amorphous In-Ga-Zn-O (In:Ga:Zn = 2:1:1), Zn atom (bonded to 4 O; 3.53 Å from the defect) at interstitial H (charge +1; as a hydroxyl; nearest metals Ga at 2.5 Å, In at 2.7 Å, In at 3.0 Å, In at 3.3 Å and Zn at 3.5 Å) | DFT (r2SCAN) (remark: such values missed their lab check; a learned potential made the glass) | ⁶⁷Zn quadrupolar coupling constant C_Q: 26.3 MHz | η (EFG): 0.75